Computed values

r2SCAN run on Sn₃Ga₂Ca₃O₁₂ [I4̄2d, tetragonal] finished: formation energy = -2.4 eV per atom
r2SCAN+rVV10 run on HgBeGe₂As₄ [I4̄, tetragonal] finished: volume = 22 Å³ per atom
r2SCAN run on AlInSe₃ [Cc, monoclinic] finished: bulk modulus = 30 GPa
r2SCAN run on PdLa₂Ge₆ [Cmce, orthorhombic] finished: volume = 22 Å³ per atom
r2SCAN run on TaZnGa2 [Cmmm], (110) surface finished: work function = 4.3 eV
PBEsol run on ordered Sr₀.₂₅Ca₀.₇₅ [Pm3̄m, cubic] finished: volume = 43 Å³ per atom
band alignment in G0W0 (on r2SCAN's bands) run on La3AlO6 [Cmc21], (110) surface finished: ionisation energy by G0W0 at the most stable face = 6.12 eV, electron affinity by G0W0 at the most stable face = -0.75 eV
r2SCAN run on La₃GeC [Pnma, orthorhombic], (001) surface plane finished: work function = 2.3 eV
HSE06 run on Mo₂K₂O₇ [C2/m, monoclinic] finished: theoretical least direct gap = 5.56 eV, theoretical band gap with spin-orbit coupling = 5.50 eV
r2SCAN+rVV10 run on NiBaO₂ [Cmcm, orthorhombic], (101) surface plane, spin polarisation off finished: surface energy = 1.0 J/m²
r2SCAN+rVV10 run on TlBO2 [R-3c], (0001) surface finished: surface energy = 0.2 J/m²
r2SCAN run on Ru₁₂W₁₃Mg₄ [I4̄3m, cubic], spin polarisation off finished: volume = 15 Å³ per atom